Compound; Space group; Case; measured; Functional; Remark; Result
Pb7PtI16; C2/m; no spin; -; rev-vdW-DF2; -; formation energy -0.54 eV per atom
BaMg₂S₃O₁₂; #167; -; -; r2SCAN; -; electronic permittivity by r2SCAN 2.41
NiCoSi₄; #123; NM calculation; -; r2SCAN; -; formation energy -0.42 eV per atom
Ir₂BaGe₂; #139; -; -; r2SCAN+rVV10; -; "density 10.60 g/cm³; energy above competing phases -94 meV/atom; cohesive energy 5.80 eV/atom; states at Fermi level 0.20 per eV per atom"
Au₂Tc₃Hf₄Na(001) slab; #123; same orientation, cut at a different position; -; r2SCAN; -; surface energy 0.73 J/m²
CHA-SiO₂ (6 CF₂ bridges); -; -; -; PBE perturbation theory for the electronic part and Born charges, with r2SCAN-D4 force constants; -; static permittivity 3.15
RbNa2Bi; Fm-3m; (111) surface; -; r2SCAN+rVV10; -; "ionisation energy by the slab's functional 1.91 eV; electron affinity by the slab's functional 1.34 eV"
Zn₂SrSi₂O₇; #63; -; -; r2SCAN; -; magnetic moment 0.00 μB per atom
Pt/Ir(111) with an interlayer of Pd (110 °C); -; -; -; VASP (RPBE); -; "d-band centre -2.06 eV; lowest exchange energy with the second layer 0.02 eV; M-CO stretch of atop CO 478 cm⁻¹; desorption temperature 346 K; CO coverage 0.26 ML"
Nb₂MoO₁₄Se₂; #5; -; -; HSE06+D3; -; "calculated least direct gap 4.12 eV; density 4.06 g/cm³; energy above competing phases 79 meV/atom"
CuSr₂O₂Cl(0001) slab; #166; same orientation, cut at a different position; -; r2SCAN+rVV10; may be polar; surface energy 1.59 J/m²
colquiriite-type lithium strontium hexafluoroaluminate; -; -; -; r2SCAN+U, at the ground state's structure; -; estimated depth of Eu²⁺'s 5d level below the conduction band 0.46 eV
ThS; Fm-3m; -; density 9.56 g/cm³ (given as specific gravity), cohesive energy 6.55 eV per atom (heat of atomization); PBE; -; "density 9.39 g/cm³; energy above competing phases -213 meV/atom; cohesive energy 6.53 eV/atom; states at Fermi level 0.68 per eV per atom"
InCu₂LuO₄; #166; -; -; r2SCAN; -; volume 14.1 Å³ per atom
Ac; Fm-3m; no spin; -; r2SCAN; -; volume 46.2 Å³ per atom
PbMgO3; R-3; -; -; r2SCAN+rVV10; -; volume 12.1 Å³ per atom
LiSrSF; P4/nmm; -; -; GW (G0W0 from r2SCAN); -; calculated band gap 5.87 eV
Pd₆Ba₂Sb(110) slab; #12; -; -; r2SCAN; -; surface energy 0.86 J/m²
antiperovskite SnY₃C(100) slab; -; -; -; RPBE; -; adsorption energy of whole N2 in RPBE -2.43 eV
PdNiO₄; #43; -; -; r2SCAN+rVV10; -; calculated band gap 0.15 eV
zavaritskite (bismuthyl fluoride); -; -; band gap 3.4 eV; HSE06; -; calculated band gap 4.53 eV
Y2Pd2Cd; P4/mbm; -; -; r2SCAN; -; magnetic moment 0.00 μB per atom
Zr2Ru2PtGe2; P-4m2; -; -; r2SCAN; -; magnetic moment 0.00 μB per atom
HgSrO₂; #166; -; -; r2SCAN; -; formation energy -1.85 eV per atom
Pd₂Ba; #74; -; -; r2SCAN+rVV10; -; magnetic moment 0.00 μB per atom
tetragonal Ruddlesden-Popper Hf₂Sr₃O₇; #139; -; -; r2SCAN; -; volume 14.7 Å³ per atom
WSeS; Pnma; -; -; r2SCAN+rVV10; -; "density 8.35 g/cm³; cohesive energy 5.49 eV/atom"
Ca₂TeI₂; #166; -; -; r2SCAN+rVV10; -; volume 36.9 Å³ per atom
ZnTh₂Sb₂N₂; #115; -; -; r2SCAN; -; "density 8.11 g/cm³; energy above competing phases 99 meV/atom; cohesive energy 5.20 eV/atom; states at Fermi level 0.43 per eV per atom"
ZrBaTeO₆; #149; -; -; DD-r2SCANH with spin-orbit coupling; -; excess of the least direct gap over the band gap by DD-r2SCANH 0.00 eV
YAgS2; P1; -; -; HSE06; -; calculated band gap 2.40 eV
Hf₂N₂Po(0001) slab; #164; -; -; r2SCAN+rVV10; -; work function 4.47 eV